| formula | case | functional | remark | quadrupole coupling C_Q of ¹⁷O [MHz] |
|---|---|---|---|---|
| amorphous InGaZnO4 | O atom (bonded to 2 Ga and 1 Zn; 3.92 Å from the defect) at interstitial H (charge -1; as a hydroxyl; nearest metals Zn at 2.3 Å, Zn at 2.5 Å, Zn at 2.6 Å, In at 2.7 Å and Ga at 3.3 Å) | LAK on r²SCAN geometries | such values missed their lab check; a learned potential made the glass; it may ionize in a larger cell; metals trap two of the electrons, and in HSE06 such forms are almost never as stable as charge +1 | 5.06 |